First-principles data

compound  symmetry  system  theory  remark  result
diffusion of V_Ir along the Σ3 (112) symmetric tilt grain boundary with a [1-10] tilt axis in CsCl-type IrAl  -  -  RPBE  not checked against measurements  migration barrier in the easiest direction minus the bulk's, plus the segregation energy -0.49 eV
3C-SiC  -  P interstitial (P_i), charge +1  HSE06 hybrid DFT  from a small supercell, whose images affect the defect strongly  on-site force constant of P along the softest direction 16.6 eV/Å²; on-site force constant of P along the intermediate principal axis 25.1 eV/Å²; on-site force constant of P along the stiffest direction 28.7 eV/Å²
Al1 N1  P6_3mc, hexagonal  ordered alloy with boron at a site fraction x = 1/4 on the aluminum sublattice, wurtzite structure, neutral Al3BN4 cell of symmetry Cm, B fills whole (0001) planes, in tension along [0001], other stresses relaxed  r2SCAN meta-GGA  the cell distorts with no load, and only one orientation of that was followed; B has broken a bond, so the cell is no longer wurtzite  lateral strain normal to both the tensile axis and [-12-10] at 15% elongation -2.8 %; lateral strain normal to both the tensile axis and [-12-10] at 17.5% elongation -3.0 %; lateral strain normal to both the tensile axis and [-12-10] at 18.8% elongation -3.1 %; lateral strain normal to both the tensile axis and [-12-10] at 20% elongation -3.1 %
CNH2* → NH2* + C* over the Mo/Si-terminated tetragonal MoSi2(110) surface  -  -  rev-vdW-DF2  -  TS C···N distance (bond cleavage) 2.22 Å; magnitude of the TS imaginary frequency with the slab atoms held fixed 361 cm-1; net adsorbate charge at the transition state from Bader analysis -2.14 e; ΔZPE‡ (forward) -0.12 eV